Within r2SCAN+rVV10, Rb2CrF5 (space group #123) (+1.5% biaxial strain parallel to (001)) is found to have a magnetization M of 0.00 μB per atom.
Within GGA-PBEsol, TaFe3Ni2 (space group #42) is found to have a magnetization M of 1.20 μB per atom.
Within DFT-LDA, Mn4S3Se (space group Cm) (on the lattice of Cd4S3Se) is found to have a magnetization M of 2.50 μB per atom.
W2MoCr (space group Fm-3m) (on the lattice of V2MoCr) was studied in MVS, where its magnetization M equals 0.02 μB per atom.
NiSiGe (space group F-43m) (on the lattice of NiAlGe) was studied in WC, where its magnetization M equals 0.00 μB per atom.
CoCu (space group #194) was studied in HSE12, where its magnetization M equals 0.97 μB per atom.
Within rMS-RPBEl, MnFe2ZnN (space group P4/mmm) (+2% biaxial strain in the (110) plane) is found to have a magnetization M of 1.58 μB per atom.
Within OFR2, ordered VS1.5Se0.5 (space group #6) is found to have a magnetization M of 0.34 μB per atom.